Simulation summary

LaSnZr in P4/nmm by PBE → computed VBM–CBM gap 0.00 eV
Cs₂O₆Zn₅ in P4̄m2 by r²SCAN+rVV10 → density ρ 5.90 g/cm^3, energy above the convex hull of competing phases 102 meV per atom, cohesive energy of the solid 3.59 eV atom⁻¹